[r²SCAN] Al2ScZn2 (I4/mmm, tetragonal): wavelength of the reflectance dip = 440 nm, reflectivity at the dip = 56 %
[r²SCAN] NiV (Pmma, orthorhombic): wavelength of the reflectance dip = 660 nm, reflectivity at the dip = 58 %
[r²SCAN] SrMgIn2 (P4/mmm): wavelength of the reflectance dip = 540 nm, reflectivity at the dip = 57 %
[r²SCAN] Al2CRhTi3 (Fd-3m, cubic): wavelength of the reflectance dip = 490 nm, reflectivity at the dip = 45 %
[r²SCAN] Ta2NbRu3 (P4/mmm): wavelength of the reflectance dip = 520 nm, reflectivity at the dip = 52 %
[r²SCAN+U] Fe3InO12Sr4 (Im-3m, cubic): wavelength of the reflectance dip = 650 nm, reflectivity at the dip = 16 %
[r²SCAN] inverse perovskite InLu3N: wavelength of the reflectance dip = 440 nm, reflectivity at the dip = 48 %
[r²SCAN] Al3Ir (Cmcm, orthorhombic): wavelength of the reflectance dip = 460 nm, reflectivity at the dip = 49 %
[r²SCAN] Al3CoSc3Si2 (P-62m, hexagonal): wavelength of the reflectance dip = 560 nm, reflectivity at the dip = 49 %
[r²SCAN] Mg5Rh2Y (Immm, orthorhombic): wavelength of the reflectance dip = 440 nm, reflectivity at the dip = 52 %
[r²SCAN] Ca3Ga3GePd2 (P-62m, hexagonal): wavelength of the reflectance dip = 570 nm, reflectivity at the dip = 52 %
[r²SCAN] Sc2PtAu (Fm-3m): wavelength of the reflectance dip = 470 nm, reflectivity at the dip = 19 %
[r²SCAN] BiInO6Ta (P4_2nm, tetragonal): wavelength of the reflectance dip = 430 nm, reflectivity at the dip = 11 %
[r²SCAN] Al3Ge3Y (R-3, rhombohedral): wavelength of the reflectance dip = 630 nm, reflectivity at the dip = 44 %
[r²SCAN] oP10-chromium tetraboride: wavelength of the reflectance dip = 540 nm, reflectivity at the dip = 43 %
[r²SCAN] InRhSnSr (R3m, rhombohedral): wavelength of the reflectance dip = 580 nm, reflectivity at the dip = 47 %
[r²SCAN+rVV10] Ca2LaIr (Cmcm): wavelength of the reflectance dip = 480 nm, reflectivity at the dip = 42 %
[r²SCAN+rVV10] PSr2 (R-3m, rhombohedral): wavelength of the reflectance dip = 650 nm, reflectivity at the dip = 18 %
[r²SCAN] CoGe3Sr (I4mm, tetragonal): wavelength of the reflectance dip = 400 nm, reflectivity at the dip = 44 %
[r²SCAN] AlRh3Sc2 (P4/mmm, tetragonal): wavelength of the reflectance dip = 430 nm, reflectivity at the dip = 32 %
[r²SCAN] TiNiPdPt (I-4m2): wavelength of the reflectance dip = 400 nm, reflectivity at the dip = 63 %
[r²SCAN+rVV10] La4PS2Se (P2/m, monoclinic): wavelength of the reflectance dip = 600 nm, reflectivity at the dip = 7 %
[r²SCAN] ScRu2Sb (Fm-3m): wavelength of the reflectance dip = 480 nm, reflectivity at the dip = 40 %
[r²SCAN] Al4IrSr (Cmcm, orthorhombic): wavelength of the reflectance dip = 400 nm, reflectivity at the dip = 51 %
[r²SCAN] BaGa9Mn2 (P6/mmm, hexagonal): wavelength of the reflectance dip = 570 nm, reflectivity at the dip = 56 %
[r²SCAN] Ag5Au (Cmmm, orthorhombic): wavelength of the reflectance dip = 400 nm, reflectivity at the dip = 22 %
[r²SCAN] YCu4Zn8 (I4/mmm): wavelength of the reflectance dip = 420 nm, reflectivity at the dip = 48 %
[r²SCAN] GeMg2Rh4Zr (P4/mmm, tetragonal): wavelength of the reflectance dip = 690 nm, reflectivity at the dip = 50 %
[r²SCAN] GeRu4Sc5 (P4/mmm, tetragonal): wavelength of the reflectance dip = 460 nm, reflectivity at the dip = 41 %
[r²SCAN+rVV10] AuBa2S (Pmmn, orthorhombic): wavelength of the reflectance dip = 600 nm, reflectivity at the dip = 8 %
[r²SCAN] As2Ca3Ni6Sb4 (Immm, orthorhombic): wavelength of the reflectance dip = 440 nm, reflectivity at the dip = 35 %
[r²SCAN] Al2LaMg4 (Cmmm, orthorhombic): wavelength of the reflectance dip = 550 nm, reflectivity at the dip = 65 %